Calculated properties

orthorhombic CaCoTe2O8(111) [#65], top layer a half-occupied layer of CoO2, then O by r2SCAN+U => local moment on the cobalt atoms nearest the surface 1.25 μ_B
monoclinic FeHC5O4(20-1) [#12], top layer O, then O and Fe2H2C10O4 by r²SCAN => local moment on the iron atoms nearest the surface 3.39 μ_B
alpha″-Fe8N(001), top layer a half-occupied layer of Fe, then Fe by r²SCAN => local moment on the iron atoms nearest the surface 3.16 μ_B
tetragonal GdBi2O4Cl(001) [#123], top layer a half-occupied layer of Cl, then Bi by r²SCAN => local moment on the gadolinium atoms nearest the surface 6.89 μ_B
hexagonal Na6CoSe4(11-20) [#186], top layer Na (out of NaSe), then Se (out of NaSe) and Na by r²SCAN => local moment on the cobalt atoms nearest the surface 2.40 μ_B
MnPdTeO6 [P-31c], (0001) surface, ending in half a plane of Mn over 3 O by r2SCAN+U => local moment on the manganese atoms nearest the surface 3.97 μ_B
MnGeO3 ilmenite(01-12), top layer O, then O and Mn by r2SCAN+U => local moment on the manganese atoms nearest the surface 4.08 μ_B
orthorhombic Sc5TiZn6(100) [#65], top layer Sc5TiZn6, then Sc5TiZn6 by r²SCAN => local moment on the titanium atoms nearest the surface 1.34 μ_B
rhombohedral CaVO2(21-34) [#166], top layer CaVO2, then CaVO2 by r2SCAN+U => local moment on the vanadium atoms nearest the surface 1.99 μ_B
GdB3O6 [C2/c], (10-1) surface, ending in 2 O over B by r²SCAN => local moment on the gadolinium atoms nearest the surface 6.88 μ_B
orthorhombic GdReB4(041) [#55], top layer 2 B, then GdReB2 by r²SCAN => local moment on the gadolinium atoms nearest the surface 6.97 μ_B
cubic La2CoGa6(110) [#225], top layer 2 Ga, then La2CoGa2 by r²SCAN => local moment on the cobalt atoms nearest the surface 1.64 μ_B
triclinic Cu3(AsO4)2(001) [#2], top layer 2 O, then Cu by r²SCAN => local moment on the copper atoms nearest the surface 0.63 μ_B
zircon-type GdVO4(100), top layer O, then GdVO2 by r²SCAN => local moment on the gadolinium atoms nearest the surface 6.86 μ_B
orthorhombic TiCoSi(001) [#62], top layer Co, then Si by r²SCAN => local moment on the cobalt atoms nearest the surface 1.70 μ_B
tetragonal LiGdCl4(101) [#88], top layer Cl, then Li by r²SCAN => local moment on the gadolinium atoms nearest the surface 6.95 μ_B